Simulation summary

compound & symmetry & case & functional & remark & result \\
\hline
UBi$_{2}$O$_{6}$ & P-3m1, No. 164 & - & HSE06+BSE & doubtful & lowest direct exciton binding energy 0.304 eV; refractive index n at 589 nm with electron-hole interaction 2.760 \\
Sr2BiSbO4BrCl & Pm & at 2 GPa & HSE06+BSE & - & lowest direct exciton binding energy 0.718 eV; optical gap (lowest bright exciton) 4.060 eV; refractive index n at 589 nm with electron-hole interaction 2.157 \\
BTe & Fmm2 & +1.12% shear strain between [010] and [100] & HSE06+BSE & - & lowest direct exciton binding energy 0.315 eV; refractive index n at 589 nm with electron-hole interaction 3.336 \\
C$_{5}$H$_{8}$F$_{4}$N$_{2}$O & C2/c, No. 15 & at 2 GPa & HSE06+BSE & - & lowest direct exciton binding energy 2.919 eV; optical gap (lowest bright exciton) 3.521 eV; refractive index n at 589 nm with electron-hole interaction 1.661 \\